crystal, symmetry, case, functional, remark, result
TaC, Fm-3m, "Co migration by the vacancy mechanism, on C's site, paired with a vacancy of C", optB86b-vdW on r²SCAN geometries, not checked against measurements; activation energies built on it missed their lab check, "migration energy for three-dimensional diffusion 2.59 eV; highest saddle-point energy for solute jumps, relative to the most stable solute–vacancy pair 1.86 eV"
diffusion of the As interstitial or interstitialcy along the Σ19 (331)[1-10] symmetric tilt grain boundary in diamond-cubic Si, -, net charge 0 e, DD-PBE0, not checked against measurements; may depend on the cell's width, "ΔEm ([11-6]) 2.31 eV; minimum migration barrier over directions, relative to the bulk value 0.38 eV; migration barrier in the easiest direction minus the bulk's, plus the segregation energy -1.45 eV"
vacant Al site on the (101) surface of tetragonal D0_22 Al3V with Al termination, -, "bulk-terminated, minimum-surface-energy termination", r2SCAN meta-GGA, this method missed its lab check on pure metals' adatoms; a lower form of the defect may exist; uses lower magnetic states in which it wasn't relaxed; this ideal face wouldn't be stable in equilibrium, "migration energy Em for motion along [010] 0.62 eV; sum of formation and migration energies for diffusion along [010], stoichiometric composition at 300 °C 0.94 eV; Em⊥, migration barrier perpendicular to the [010] direction 0.93 eV; Q⊥ (E_f + Em) for diffusion perpendicular to [010], stoichiometric crystal at 300 °C 1.25 eV"
fluorite-type cobalt disilicide, #225, "diffusion of the Ta(Co)-Vac(Co) complex, path: the lowest for long-range travel", r2SCAN meta-GGA, not checked against measurements, "migration energy barrier 2.69 eV; volume of migration, defined as +∂Em/∂p 6.2 Å³; rate of change of the diffusion barrier with equibiaxial tensile strain in the (001) plane, lowest value over orientations -242 meV/%; strain derivative of the migration barrier for biaxial strain in the (001) plane (tensile positive), maximum over orientations 131 meV/%; smallest signed change in migration barrier per unit tensile strain over all orientations, uniaxial stress along [100] -138 meV/%; maximum strain derivative of the migration barrier over orientations, uniaxial stress along [100] (tensile strain positive) 95 meV/%"
4H-SiC, P63mc, "B migration by the vacancy mechanism, path: the lowest for long-range travel within one plane, on C's site, paired with a vacancy of C, charge -1", DFT (PBEsol), not checked against measurements, migration energy barrier 3.77 eV
diffusion of the Al vacancy along the Σ5 (310)[001] symmetric tilt grain boundary in CsCl-type IrAl, -, -, DFT (PBEsol), not checked against measurements, "ΔEm ([001]) 1.01 eV; ΔEm ([1-30]) 3.49 eV; minimum migration barrier over directions, relative to the bulk value -1.44 eV; migration barrier in the easiest direction minus the bulk's, plus the segregation energy -1.12 eV"
adsorbed silicon atom on the Ni/Si-terminated (100) facet of Ni3Si in the cubic L1_2 phase, -, most stable rearrangement of the surface atoms found with 1×1 periodicity, RPBE, the same calculation in r2SCAN missed its lab check on pure metals' adatoms; uses lower magnetic states in which it wasn't relaxed, "migration energy barrier 0.42 eV; activation energy Q for diffusion, formation plus migration, at exact stoichiometry and 300 °C 1.66 eV"
single Ti vacancy at the mixed Si/Ti-terminated TiSi(101) surface (FeB type), -, "bulk-terminated, minimum-surface-energy termination", DFT (PBEsol), the same calculation in r2SCAN missed its lab check on pure metals' adatoms; a lower path may exist, "migration energy Em for motion along [010] 1.90 eV; sum of formation and migration energies for diffusion along [010], stoichiometric composition at 300 °C 2.94 eV"
zinc-blende SiGe, -, "Mn diffusing interstitially, an ordered alloy, path: the lowest for long-range travel, charge +1", HSE06 hybrid DFT, not checked against measurements, "migration energy barrier 0.53 eV; volume of migration, defined as +∂Em/∂p 5.7 Å³; rate of change of the diffusion barrier with equibiaxial tensile strain in the (001) plane, lowest value over orientations -43 meV/%; strain derivative of the migration barrier for biaxial strain in the (001) plane (tensile positive), maximum over orientations -37 meV/%; smallest signed change in migration barrier per unit tensile strain over all orientations, uniaxial stress along [110] -40 meV/%; maximum strain derivative of the migration barrier over orientations, uniaxial stress along [110] (tensile strain positive) 4 meV/%"
Ta4N3, I4/mmm, "Al migration by the vacancy mechanism, an ordered alloy, on Ta's site, paired with a vacancy of Ta", r2SCAN meta-GGA, not checked against measurements; activation energies built on it missed their lab check, "activation energy for migration within the (001) plane 4.01 eV; upper-bound activation energy for migration in three dimensions 4.77 eV; highest saddle-point energy for solute jumps, relative to the most stable solute–vacancy pair 1.68 eV"
Ir adatom on the Si-terminated (011) surface of MnP-type IrSi, -, "bulk-terminated, minimum-surface-energy termination", RPBE, "the same calculation in r2SCAN missed its lab check on pure metals' adatoms; the perfect crystal would probably distort at 0 K; the crystal distorts easily, so it may depend on the cell", "Em⊥, migration barrier perpendicular to the [100] direction 1.30 eV"
diffusion of the Si self-interstitial along the (103)[010] symmetric tilt grain boundary in C11b WSi2, -, -, RPBE, not checked against measurements, "ΔEm ([010]) 0.52 eV; ΔEm ([-301]) 1.93 eV; minimum migration barrier over directions, relative to the bulk value 0.12 eV; migration barrier in the easiest direction minus the bulk's, plus the segregation energy -1.61 eV"
hafnium monovacancy on the mixed hafnium–silicon termination of FeB-type HfSi(110), -, without surface reconstruction, DFT (PBEsol), "the same calculation in r2SCAN missed its lab check on pure metals' adatoms; another, rearranged cut of this plane is lower; this ideal face wouldn't be stable in equilibrium", migration energy Em for motion along [001] 3.77 eV
Ti adatom on Al/Ti-terminated D022 Al3Ti(112), -, without surface reconstruction, RPBE, the same calculation in r2SCAN missed its lab check on pure metals' adatoms; its lowest form is Ti on Al's site plus Al adatom; a lower path may exist; uses lower magnetic states in which it wasn't relaxed; this ideal face wouldn't be stable in equilibrium, "migration energy Em for motion along [11-1] 1.08 eV; sum of formation and migration energies for diffusion along [11-1], stoichiometric composition at 300 °C 2.92 eV; migration energy in the [11-1] direction referenced to the lowest metastable state on the path 0.52 eV"
fluorite-type nickel disilicide, -, "O diffusing interstitially, path: the lowest for long-range travel", DFT (PBEsol), not checked against measurements, "migration energy barrier 0.74 eV; volume of migration, defined as +∂Em/∂p -2.7 Å³; rate of change of the diffusion barrier with equibiaxial tensile strain in the (001) plane, lowest value over orientations -9 meV/%; strain derivative of the migration barrier for biaxial strain in the (001) plane (tensile positive), maximum over orientations 27 meV/%; smallest signed change in migration barrier per unit tensile strain over all orientations, uniaxial stress along [100] -3 meV/%; maximum strain derivative of the migration barrier over orientations, uniaxial stress along [100] (tensile strain positive) 18 meV/%"
Al, Fm-3m, "Ru migration by the vacancy mechanism, path: the lowest for long-range travel, on Al's site, paired with a vacancy of Al", DFT (PBEsol), -, migration energy barrier 1.86 eV
hafnium nitride, #225, Co diffusing interstitially, HSE06 on r²SCAN geometries, not checked against measurements; a hybrid on so coarse a k-mesh is unreliable in a metal, migration energy for three-dimensional diffusion 0.53 eV
Pt, Fm-3m, "Cu migration by the vacancy mechanism, path: the lowest for long-range travel, on Pt's site, paired with a vacancy of Pt", RPBE, -, migration energy barrier 1.17 eV
zirconium diboride, #191, Ru diffusing interstitially, optB86b-vdW on r²SCAN geometries, not checked against measurements, "activation energy for migration within the (001) plane 2.32 eV; migration energy for three-dimensional diffusion 2.87 eV; ΔE (true interstitial − most stable form, on a host atom's site) 1.87 eV; activation energy for migration as a true interstitial, with no stop on a host atom's site 0.44 eV"
monoclinic hafnia, #14, "Mn diffusing interstitially, path: the lowest for long-range travel within one plane, charge +3", r2SCAN meta-GGA, not checked against measurements, migration energy barrier 3.00 eV
diffusion of the Ru vacancy along the Σ5 (210)[001] symmetric tilt grain boundary in CsCl-type RuAl, -, -, DFT (PBEsol), not checked against measurements, "ΔEm ([001]) 1.49 eV; ΔEm ([1-20]) 2.39 eV; minimum migration barrier over directions, relative to the bulk value -0.70 eV; migration barrier in the easiest direction minus the bulk's, plus the segregation energy -1.27 eV"
TaN, P-6m2, "Ti migration by the vacancy mechanism, on Ta's site, paired with a vacancy of Ta", optB86b-vdW on r²SCAN geometries, not checked against measurements; a lower path may be missing; activation energies built on it missed their lab check, "activation energy for migration within the (001) plane 3.57 eV; highest saddle-point energy for solute jumps, relative to the most stable solute–vacancy pair 2.74 eV"
Hf(ads) on the CrB-type HfAl(001) surface (Al/Hf termination), -, without surface reconstruction, DFT (PBEsol), the same calculation in r2SCAN missed its lab check on pure metals' adatoms; its lowest form is Hf on Al's site plus Al adatom; this ideal face wouldn't be stable in equilibrium, migration energy Em for motion along [100] 1.54 eV; transition-state energy relative to the unreconstructed defect for migration along [100] 0.33 eV
w-aluminum nitride, -, "diffusion of the S(N)-Vac(N) complex, path: the lowest for long-range travel within one plane, charge +2", HSE06 hybrid DFT, the pair may not be bound; not checked against measurements, migration energy barrier 4.76 eV
hexagonal lanthana, -, "Zr diffusing interstitially, path: the lowest for long-range travel within one plane, charge +4", DFT (PBEsol), not checked against measurements, "migration energy barrier 1.23 eV; volume of migration, defined as +∂Em/∂p 6.3 Å³; strain derivative of the migration barrier for biaxial strain in the (001) plane (tensile positive) -31 meV/%; smallest signed change in migration barrier per unit tensile strain over all orientations, uniaxial stress along [100] -45 meV/%; maximum strain derivative of the migration barrier over orientations, uniaxial stress along [100] (tensile strain positive) 18 meV/%"
niobium nitride, #187, W diffusing interstitially, PBEsol on r²SCAN geometries, not checked against measurements; a lower path may be missing, migration barrier Em (∥ [001]) 2.20 eV; migration energy for three-dimensional diffusion 2.73 eV; dissolution energy of W at the rate-limiting saddle point (reference: bulk tungsten) 14.56 eV
Si adatom on the Si-terminated (10-11) surface of C40 TaSi2, -, most stable rearrangement of the surface atoms found with 1×1 periodicity, r2SCAN meta-GGA, this method missed its lab check on pure metals' adatoms, "migration energy Em for motion along [010] 0.52 eV; sum of formation and migration energies for diffusion along [010], stoichiometric composition at 300 °C 0.68 eV; Em⊥, migration barrier perpendicular to the [010] direction 0.60 eV; Q⊥ (E_f + Em) for diffusion perpendicular to [010], stoichiometric crystal at 300 °C 0.76 eV"
diniobium nitride, #162, "vacancy-assisted Si migration, on the Nb sublattice, in a pair with one Nb vacancy", HSE06 on r²SCAN geometries, not checked against measurements; a hybrid on so coarse a k-mesh is unreliable in a metal; activation energies built on it missed their lab check, migration energy for three-dimensional diffusion 3.40 eV
molybdenum, #229, "diffusion of the Si(Mo)-Vac(Mo) complex, path: the lowest for long-range travel", DFT (PBEsol), -, migration energy barrier 1.30 eV
diffusion of the Mo self-interstitial along the (112)[1-10] symmetric tilt grain boundary in C11b MoSi2, -, -, RPBE, not checked against measurements, ΔEm ([1-10]) 2.20 eV
Si(ads) on the CsCl-type RuSi(211) surface (Ru/Si termination), -, without surface reconstruction, DFT (PBEsol), the same calculation in r2SCAN missed its lab check on pure metals' adatoms; this ideal face wouldn't be stable in equilibrium, "migration energy Em for motion along [01-1] 1.54 eV; Em⊥, migration barrier perpendicular to the [01-1] direction 1.16 eV"
tungsten mononitride, #221, Ni diffusing interstitially, optB86b-vdW on r²SCAN geometries, not checked against measurements; a lower path may be missing, migration energy for three-dimensional diffusion 5.34 eV; dissolution energy of Ni at the rate-limiting saddle point (reference: bulk nickel) 6.98 eV